Computed values

formula; space group; system; theory; remark; result
MnCu intermetallic; P4/mmm; -; WC; -; "near-Fermi-level density of states (DOS, window half-width ≈ 0.4 eV) 0.690 states/eV per atom; largest local spin magnetic moment μ_spin 3.027 Bohr magnetons"
V10CuAg intermetallic; C2/m; -; rMS-RPBEl; -; near-Fermi-level density of states (DOS, window half-width ≈ 0.4 eV) 1.071 states/eV per atom
BaLa3Al8 intermetallic; P3m1; -; HSEsol; -; near-Fermi-level density of states (DOS, window half-width ≈ 0.4 eV) 0.511 states/eV per atom
η-AuSn4; Ccce; -; HSE06; -; near-Fermi-level density of states (DOS, window half-width ≈ 0.4 eV) 0.373 states/eV per atom
V3Ta2MoC6 (vanadium tantalum molybdenum carbide); P4mm; -; AM05; -; near-Fermi-level density of states (DOS, window half-width ≈ 0.4 eV) 0.493 states/eV per atom
ordered PtS0.6SeTe0.4; P3m1; under 4 GPa; optB88-vdW; -; near-Fermi-level density of states (DOS, window half-width ≈ 0.4 eV) 0.294 states/eV per atom
WAl intermetallic; I41/amd; -; HSE06; -; near-Fermi-level density of states (DOS, window half-width ≈ 0.4 eV) 0.211 states/eV per atom
AlCo2NiPtSi; I212121; (100) plane strained biaxially by -1%; LAK; -; near-Fermi-level density of states (DOS, window half-width ≈ 0.4 eV) 0.748 states/eV per atom
Mo3Se6TaTe2; P2/m; -; MS-B86bl; -; near-Fermi-level density of states (DOS, window half-width ≈ 0.4 eV) 0.512 states/eV per atom
AgMgO6S2; C2/m; -; HSE06; -; near-Fermi-level density of states (DOS, window half-width ≈ 0.4 eV) 0.239 states/eV per atom
SbSe3Te2; Pm; -; r²SCAN; -; "near-Fermi-level density of states (DOS, window half-width ≈ 0.4 eV) 0.416 states/eV per atom; largest normal-mode wavenumber at the simulation cell's Brillouin-zone center 180.8 cm^-1"
Hf4TaW3Si4 (hafnium tantalum tungsten silicide); I-42m; -2.25% equibiaxial strain in (001), other strain components zero; r²SCAN; doubtful; near-Fermi-level density of states (DOS, window half-width ≈ 0.4 eV) 0.416 states/eV per atom